Simulation summary

formula, space group, case, method, remark, substitution energy E_sub [eV]
GeS2, Fdd2, "Li substituting for Ge (site 1 of 2), 1 in 12", N12, doubtful: it includes the strain energy of another functional's geometry, 2.1
B2 VRu, Pm-3m, "Y substituting for V, 1 in 16", DFT (PBEsol), -, 0.8